Nb2V3Fe (R-3m) (-0.8% biaxial strain in the (0001) plane) was studied in r2SCAN, where its electronic DOS in a window of about ±0.2 eV centered on the Fermi energy equals 0.850 states/eV per atom, its E_strain equals 1.697 meV atom⁻¹ and its average of the two in-plane principal stresses (tension taken as positive) equals -2.162 GPa.